1. amorphous oxide with a metal composition of In:Ga:Zn = 10:1:1, O atom (bonded to 4 In; 2.60 Å from the defect) at interstitial H (charge -1; as H on metal; nearest metals In at 1.8 Å, In at 1.8 Å, In at 3.2 Å, In at 3.3 Å and In at 3.5 Å): LAK on r²SCAN geometries (remark: such values missed their lab check; a learned potential made the glass; usually not the lowest form at this charge; includes a lasting rearrangement of the glass) oxygen-17 quadrupolar coupling C_Q 2.50 MHz
2. otherwise H-covered Ge(001)-2×1, reaction SiH4(g) → SiH3* + H* (dissociative adsorption) at the two atoms of one dimer (bare Ge and bare Ge), 2.56 nm² cell: HSE06-D3(BJ)//r²SCAN+rVV10 with a ωB97M-V cluster correction (remark: not checked against measurements) E_ads before reaction (negative = bound) -0.43 eV, reaction energy from separated reactants to product -1.77 eV
3. RuAl (space group Pm-3m), randomly placed Cu atoms on Ru sites, 11.8 per 100 lattice sites, or 24% of the Ru sites: GGA-PBEsol closest Cu···Cu contact 2.90 Å, d_min(Cu–Ru) 2.80 Å, d_min(Cu–Al) 2.50 Å, closest Ru···Ru contact 2.92 Å, d_min(Ru–Al) 2.45 Å, closest Al···Al contact 2.78 Å
4. BCl* dissociation to B* and Cl* on the Rh(211) surface: harmonic transition-state theory on rev-vdW-DF2 (remark: this method missed its lab check on barriers) 200 °C forward rate constant, log10(k/s⁻¹) 9.6, 300 °C forward rate constant, log10(k/s⁻¹) 10.1, 400 °C forward rate constant, log10(k/s⁻¹) 10.4, log10 of the reverse reaction rate per site in s⁻¹ at unit coverages and 300 °C 5.3
5. gaseous Rh(acac), name: (acetylacetonato)rhodium: r²SCAN-D4//ωB97X-D3(BJ) (remark: a ground state's spin is unsure) singlet–triplet splitting ΔEST (triplet minus singlet, no ZPE) 0.08 eV
6. non-polar orthorhombic (Pbcn) HfO2 with Sc on 6.25% of the cation sites, compensating vacancies on 1.56% of the O sites and uncompensated vacancies on 3.12% of the O sites, stress-free, one quasi-random Hf30Sc2O61 cell: r²SCAN+rVV10 (remark: not checked against measurements) minimum pseudocubic lattice parameter 4.920 Å, intermediate pseudocubic lattice parameter 5.184 Å, longest pseudocubic lattice parameter 5.649 Å
7. titanium trialuminide (space group #139), Zr diffusion via vacancies, Al-site substitutional–vacancy pair, vacancy also on the Al site: optB86b-vdW on r²SCAN geometries (remark: not checked against measurements; an upper bound; activation energies built on it missed their lab check) activation energy for migration within the (001) plane 1.68 eV, upper limit on the migration energy for diffusion in all three dimensions 2.31 eV, E_saddle,max (solute hops) − E_min (solute–vacancy pair) 1.19 eV
8. the gas-phase dissociative ionization e⁻ + GeH2Et → GeH2 + C2H5⁺ + 2 e⁻: PBE0-D3(BJ)//ωB97X-D3(BJ) (remark: not checked against measurements) thermodynamic energy threshold E_thr at 0 K 10.21 eV
9. TiN(001)/a-HfO2/TiN(001) MIM structure with 5.2 added oxygen atoms per nm², Ti atom (bonded to 5 N at 1.97 to 2.14 Å; 2.3 Å from the defect's centre; in the electrode's outer plane) at an O vacancy (2.1 Å into the amorphous HfO2 from the electrode's outer plane) in a stack: r²SCAN ΔSCF (remark: atoms' shifts narrowly missed their lab check; one small model of the interface; the stack has a lower, rebuilt form; includes a wider rearrangement of the stack; atoms move off their sites) Ti 2p BE shift vs. the same atom without the defect -0.67 eV
10. the aqueous cleavage of the Si-Si bond of Si(SiH3)2(OH)-SiH3 (a cluster model of silicon) by water (helped by HF), 3 further explicit waters, etchant at 1 mol/L, associative path: ωB97M-V/C-PCM//B3LYP-D4 (remark: this method missed its lab check; the change with temperature is unreliable) log10 of the per-bond transition state theory rate in s⁻¹ at 80 °C in 1 M etchant -9.5
11. decomposition of adsorbed cyclo[C(CH2CH3)(SiI)CHCHCHCH] to surface-bound ethylcyclopentadienyl and SiI on the ruthenium/silicon-terminated (110) face of CsCl-structured RuSi: optB88-vdW//rev-vdW-DF2 (remark: not checked against measurements) ΔE_rxn (species adsorbed separately) 0.10 eV
12. 4H-silicon carbide, Si-site vacancy, k-type Si site, M = 3 μB (q = -1), M = 2 μB (q = -2), metastable structure at q = -1: r²SCAN (remark: such energies were too low in their lab check) Eem for electron capture at q = -1 (vertical, if radiative) 0.33 eV, vertical optical ionization energy, electron to the conduction band, initial charge state -2 0.89 eV, vertical emission energy for radiative hole capture at charge state -2 1.72 eV, vertical optical ionization energy, hole to the valence band, initial charge state -1 2.28 eV